| crystal | space group | case | theory | result |
|---|---|---|---|---|
| Ag3CuIn2 | Pm, #6 | - | r2SCAN | lowest zone-centre optic mode frequency (negative when imaginary) 55.82 cm^-1 |
| CaMg2Se3 | Immm, #71 | - | PBEsol | lowest zone-centre optic mode frequency (negative when imaginary) 89.95 cm^-1; direction-averaged optical dielectric constant 6.452; mean long-wavelength refractive index 2.540 |
| K2CdSnS4 | C2, #5 | +1.6% axial strain in the [010] direction | r2SCAN | lowest zone-centre optic mode frequency (negative when imaginary) 59.39 cm^-1; direction-averaged optical dielectric constant 4.178; mean long-wavelength refractive index 2.044 |
| Ta3Mn | P4/mmm, #123 | - | HSE06 | lowest zone-centre optic mode frequency (negative when imaginary) 113.2 cm^-1 |
| Ga3AlBi3As | Pm, #6 | - | MACE-MPA-0 (machine-learned potential) | lowest zone-centre optic mode frequency (negative when imaginary) 38.58 cm^-1 |
| KIrO2 | P63/mmc | - | PET-OMAD-S (machine-learned potential) | lowest zone-centre optic mode frequency (negative when imaginary) 49.20 cm^-1; average κ_L at 300 K 30.52 W/(m K); lattice contribution to the thermal conductivity normal to the c axis at 300 K 43.81 W/(m K); phonon thermal conductivity along the c-axis at 300 K 3.956 W/(m K); direction-averaged lattice contribution to the thermal conductivity at 300 K with every element isotopically pure 31.64 W/(m K) |
| Ba2YAg5S6 | C2/m | - | r2SCAN | lowest zone-centre optic mode frequency (negative when imaginary) 31.97 cm^-1; direction-averaged optical dielectric constant 6.449; mean long-wavelength refractive index 2.539 |
| Cs2ScO6Cl | Fm-3m | - | MACE-MPA-0 (machine-learned potential) | lowest zone-centre optic mode frequency (negative when imaginary) -522.1 cm^-1 |
| Y3SiC | Pm-3m | on the lattice of Sc3SiC | HSE06 | lowest zone-centre optic mode frequency (negative when imaginary) 147.8 cm^-1 |
| Rh5Ge3 | Cmmm, #65 | with the lattice vectors of Rh5Sn3 | PBEsol | lowest zone-centre optic mode frequency (negative when imaginary) -89.63 cm^-1 |
| NaLiCdO2 | C2/m | +2.25% biaxial strain in the (001) plane | r2SCAN | lowest zone-centre optic mode frequency (negative when imaginary) 49.86 cm^-1 |
| LiNCO | Cmcm, #63 | - | rVV10 | lowest zone-centre optic mode frequency (negative when imaginary) 72.56 cm^-1 |
| OsOBr2 | Immm | on the lattice of OsOCl2 | rVV10 | lowest zone-centre optic mode frequency (negative when imaginary) 99.98 cm^-1 |
| Zn3CdSSe2Te | P1, #1 | +1.6% axial strain in the [001] direction | r2SCAN | lowest zone-centre optic mode frequency (negative when imaginary) 59.81 cm^-1; direction-averaged optical dielectric constant 6.627; mean long-wavelength refractive index 2.574 |
| Nb2HfC3 | Immm, #71 | - | PBEsol | lowest zone-centre optic mode frequency (negative when imaginary) 171.4 cm^-1; electron-phonon mass enhancement parameter λ 0.592; mean free path l_e of conduction electrons at 300 K 5.494 nm |
| CoNi5 | P4/mmm | - | PBEsol | lowest zone-centre optic mode frequency (negative when imaginary) 115.8 cm^-1 |
| MoW3O12 | Pm, #6 | under biaxial strain of +1.6% in the (001) plane, other dimensions fixed | r2SCAN | lowest zone-centre optic mode frequency (negative when imaginary) -185.9 cm^-1 |
| Nb5Mo | P4/mmm, #123 | - | r2SCAN | lowest zone-centre optic mode frequency (negative when imaginary) 49.10 cm^-1 |
| SrThBr6 | R-3, #148 | with the lattice vectors of SrThCl6 | PET-MAD-S 1.6 (machine-learned potential) | lowest zone-centre optic mode frequency (negative when imaginary) 31.91 cm^-1 |
| Sr2Zn4GaSnGe2 | Amm2, #38 | - | r2SCAN | lowest zone-centre optic mode frequency (negative when imaginary) 31.73 cm^-1 |
| antimony tribromide (SbBr3) | P-1, #2 | under 1 GPa | rVV10 | lowest zone-centre optic mode frequency (negative when imaginary) 25.87 cm^-1 |
| Pb2MgCrO6 | I4/m, #87 | - | HSE06 | lowest zone-centre optic mode frequency (negative when imaginary) -62.27 cm^-1 |
| Rb2AuBr | P4/mmm | - | r2SCAN | lowest zone-centre optic mode frequency (negative when imaginary) 45.52 cm^-1 |
| AuAlS2 | I-42d, #122 | - | SevenNet-l3i5 (machine-learned potential) | lowest zone-centre optic mode frequency (negative when imaginary) -42.24 cm^-1 |